the Mg3 Mo4 N8 (10$\bar{1}$3) surface in P6$_{3}$/mmc, No. 194 was studied in r2SCAN, where its surface energy equals 2.20 J/m².
the O6 Te1 W1 (10$\bar{1}$0) surface in R$\bar{3}$, No. 148 was studied in r2SCAN, where its surface energy equals 1.05 J/m².